Simulation summary

Q: What does BEEF-vdW give for Au4Pb (I4/m, No. 87)?
A: The V/N is 21.3 Å³/atom.

Task: estimate the r2SCAN result for NbW (Amm2, No. 38) (+1.6% uniaxial deformation along [001]).
Answer: DOS within ~0.2 eV of E_F 0.634 states/eV per atom, strain energy per atom 1.721 meV per atom and tension-positive uniaxial stress 2.466 GPa